Task: estimate the r2SCAN result for BaPd3In2 [Cmcm].
Answer: V_zz(Ba) 6.08 ×10²¹ V/m², Ba-site field-gradient asymmetry parameter 0.93, magnitude of C_Q(Ba) 34.7 MHz, highest-frequency Ba NQR line 19.7 MHz, V_zz(In) -5.01 ×10²¹ V/m² and In-site field-gradient asymmetry parameter 0.39

Task: estimate the r2SCAN result for ScFeRuSi2 [I-4m2].
Answer: interband contribution to ε_2 at 3 eV 12 and interband contribution to ε_2 at 5 eV 9.0

Q: What does r²SCAN+rVV10 give for KLi2AcSb2 [P-3m1]?
A: The E_f is -0.98 eV/atom.

Q: What does r²SCAN+rVV10 give for CsRb2HfBr8 [P2/m]?
A: The average volume per atom is 34.2 Å³ per atom.

Task: estimate the r2SCAN result for CaY3Mg8 [P3m1].
Answer: intraband plasma frequency 2.83 eV, Fermi velocity v_F (rms) 3.27 ×10⁵ m/s, figure of merit ρ_0λ 21.2 ×10⁻¹⁶ Ω m², minimum unscreened plasma frequency 2.40 eV, maximum Drude plasma frequency 3.02 eV and figure of merit ρλ along the optimal transport axis 19.1 ×10⁻¹⁶ Ω m²

Task: estimate the r2SCAN result for LaSn2 [Cmmm].
Answer: E_f -0.71 eV/atom

Task: estimate the r2SCAN result for SrAu2F8 [I422].
Answer: electron effective mass m* 3.50 mₑ

Q: What does r2SCAN give for Zr3MoAl8 [R3m] (remark: metallic, and in good metals electrons carry most of the heat)?
A: The B/G is 1.37, the longitudinal speed of sound is 7.32 km/s, the shear sound velocity is 4.45 km/s, the average sound velocity is 4.92 km/s, the Debye temperature θ_D is 572 K and the κ_L,min is 1.4 W/(m·K).

Q: What does r²SCAN with spin–orbit coupling give for Rb2TlAlO4 [I-4]?
A: The spin splitting of the valence band is 24 meV and the SOC-induced conduction-band spin splitting is 0.00 meV.

Q: What does r²SCAN+U give for CoP4O11 [P-1]?
A: The nearest-neighbour P–O distance is 1.45 Å and the nearest-neighbour Co–O distance is 2.02 Å.

Q: What does r2SCAN give for ZrNiAuIn [F-43m]?
A: The R at λ = 450 nm is 47 %, the R at λ = 550 nm is 46 %, the R at λ = 633 nm is 42 % and the R at λ = 650 nm is 43 %.

Task: estimate the r2SCAN result for Sr2CaNbO6 [P21/c].
Answer: C11 191 GPa, C12 88.0 GPa, C13 77.3 GPa, C22 184 GPa, C23 70.0 GPa and C33 192 GPa

Q: What does r²SCAN with spin–orbit coupling give for C34H35N3O2 [P1]?
A: The spin splitting of the valence band is 0.00 meV and the SOC-induced conduction-band spin splitting is 0.00 meV.

Q: What does r2SCAN give for alpha-Zr2N2S?
A: The magnitude of C_Q(N) is 0.313 MHz, the highest-frequency N NQR line is 0.235 MHz, the V_zz(S) is 2.63 ×10²¹ V/m², the S-site field-gradient asymmetry parameter is 0.00, the magnitude of C_Q(S) is 4.42 MHz and the highest-frequency S NQR line is 2.21 MHz.

Task: estimate the r²SCAN+U result for NaCo2As3O10 [P-1].
Answer: C11 133 GPa, C12 45.8 GPa, C13 50.5 GPa, C22 144 GPa, C23 47.3 GPa and C33 116 GPa

Task: estimate the r²SCAN+U+rVV10 result for Mn2VI6 [C2/m].
Answer: E_f -0.82 eV/atom